{"formula": "HfTa3Ni2", "sg": "Fmm2", "xc": "r²SCAN", "PDOS(E_F) of hafnium 5d orbitals per eV per atom of Hf": 0.90, "PDOS(E_F) of tantalum 5d orbitals per eV per atom of Ta": 1.05, "PDOS(E_F) of nickel 3d orbitals per eV per atom of Ni": 0.41}
{"formula": "orthorhombic Sr₃YSe₄", "sg": "Cmmm, No. 65", "xc": "r²SCAN+rVV10", "PDOS(E_F) of strontium 4d orbitals per eV per atom of Sr": 0.28, "PDOS(E_F) of yttrium 4d orbitals per eV per atom of Y": 0.95, "PDOS(E_F) of selenium 4p orbitals per eV per atom of Se": 0.036}
{"formula": "tetragonal TaPt₅Zn₄", "sg": "P4/mmm, No. 123", "xc": "r²SCAN", "PDOS(E_F) of tantalum 5d orbitals per eV per atom of Ta": 0.82, "PDOS(E_F) of platinum 5d orbitals per eV per atom of Pt": 0.19, "PDOS(E_F) of zinc 3d orbitals per eV per atom of Zn": 0.009}
{"formula": "LaPdCd", "sg": "P-62m", "xc": "r²SCAN", "PDOS(E_F) of lanthanum 5d orbitals per eV per atom of La": 1.09, "PDOS(E_F) of lanthanum 4f orbitals per eV per atom of La": 0.14, "PDOS(E_F) of palladium 4d orbitals per eV per atom of Pd": 0.13, "PDOS(E_F) of cadmium 4d orbitals per eV per atom of Cd": 0.008}
{"formula": "tetragonal CrBe₁₂", "sg": "I4/mmm, No. 139", "xc": "r²SCAN", "PDOS(E_F) of chromium 3d orbitals per eV per atom of Cr": 0.81}
{"formula": "Y2CuAl8", "sg": "P4/mmm", "xc": "r²SCAN", "PDOS(E_F) of yttrium 4d orbitals per eV per atom of Y": 0.45, "PDOS(E_F) of copper 3d orbitals per eV per atom of Cu": 0.14, "PDOS(E_F) of aluminum 3p orbitals per eV per atom of Al": 0.23}
{"formula": "tetragonal BaPtCuSb₂", "sg": "P4/nmm, No. 129", "xc": "r²SCAN", "PDOS(E_F) of barium 5d orbitals per eV per atom of Ba": 0.23, "PDOS(E_F) of platinum 5d orbitals per eV per atom of Pt": 0.28, "PDOS(E_F) of copper 3d orbitals per eV per atom of Cu": 0.13, "PDOS(E_F) of antimony 5s orbitals per eV per atom of Sb": 0.031, "PDOS(E_F) of antimony 5p orbitals per eV per atom of Sb": 0.41}
{"formula": "ScRhGa3", "sg": "Pm-3m", "xc": "r²SCAN", "PDOS(E_F) of scandium 3d orbitals per eV per atom of Sc": 0.60, "PDOS(E_F) of rhodium 4d orbitals per eV per atom of Rh": 0.56, "PDOS(E_F) of gallium 4s orbitals per eV per atom of Ga": 0.062, "PDOS(E_F) of gallium 4p orbitals per eV per atom of Ga": 0.21}
{"formula": "monoclinic Ca₂CuP₂", "sg": "C2/m, No. 12", "xc": "r²SCAN", "PDOS(E_F) of calcium 3d orbitals per eV per atom of Ca": 0.095, "PDOS(E_F) of copper 3d orbitals per eV per atom of Cu": 0.011, "PDOS(E_F) of phosphorus 3p orbitals per eV per atom of P": 0.031}
{"formula": "tetragonal Mn₃NiPd₁₂", "sg": "P4/mmm, No. 123", "xc": "r²SCAN", "PDOS(E_F) of manganese 3d orbitals per eV per atom of Mn": 0.16, "PDOS(E_F) of nickel 3d orbitals per eV per atom of Ni": 2.16, "PDOS(E_F) of palladium 4d orbitals per eV per atom of Pd": 0.80}
{"formula": "monoclinic ScCoAs", "sg": "P2₁/m, No. 11", "xc": "r²SCAN", "PDOS(E_F) of scandium 3d orbitals per eV per atom of Sc": 0.36, "PDOS(E_F) of cobalt 3d orbitals per eV per atom of Co": 0.78, "PDOS(E_F) of arsenic 4s orbitals per eV per atom of As": 0.005, "PDOS(E_F) of arsenic 4p orbitals per eV per atom of As": 0.091}
{"formula": "orthorhombic Au₄ZnIn", "sg": "Imma, No. 74", "xc": "r²SCAN", "PDOS(E_F) of gold 5d orbitals per eV per atom of Au": 0.077, "PDOS(E_F) of zinc 3d orbitals per eV per atom of Zn": 0.006, "PDOS(E_F) of indium 5s orbitals per eV per atom of In": 0.12, "PDOS(E_F) of indium 5p orbitals per eV per atom of In": 0.34}